Simulation summary

Formula  System  Functional  Remark  Result
Sn replacing Ge or Si at the interface between Si0.5Ge0.5 and the Si(001) substrate  0.84·10¹⁴ at./cm²  r²SCAN  the alloy is an ordered stand-in  interfacial segregation energy (Si bulk reference) -0.04 eV; impurity segregation energy (interface minus bulk Si0.5Ge0.5) -0.01 eV; band offset shift (Si0.5Ge0.5 − Si) 0.00 eV
Se in place of Si at the interface of C49-TiSi2(131) on Si(111)  1.3×10¹⁴ per cm²  HSE06  a nearly equal site gives another shift; the reference site may not be converged; an idealized interface; the same calculation in r2SCAN failed its lab check  interfacial segregation energy (Si bulk reference) -2.14 eV; E_seg (bulk C49-TiSi2 → interface) -1.78 eV; dopant partition energy in C49-TiSi2 relative to the interior of silicon -0.37 eV
Ti substituting for Ni at the NiGe(010)/Ge(001) interface  0.78·10¹⁴ at./cm²  r²SCAN  an idealized interface; this method failed its lab check  impurity segregation energy (interface minus bulk NiGe) -0.71 eV
Sn_Si substitutional impurity at the TiSi(010)∥Si(110) interface  1.59·10¹⁴ at./cm²  r²SCAN  the contact is strongly strained; an idealized interface; this method failed its lab check  interfacial segregation energy (Si bulk reference) -0.73 eV; impurity segregation energy (interface minus bulk TiSi) -2.30 eV; relative solute energy in bulk TiSi (solute in bulk Si taken as zero) 1.57 eV